DFT results

Crystal	Symmetry	Method	Result
Zr3Al2	P4/mbm	r2SCAN meta-GGA	mean atomic volume 20.5 Å3/atom
Gd₂Y₂O₄TeCl₂	I4/mmm	r2SCAN meta-GGA	max. atomic moment 6.85 Bohr magnetons; μ0M 0.00 T; energetic preference for ferromagnetism over the lowest-lying alternative ordering -3 meV per magnetic atom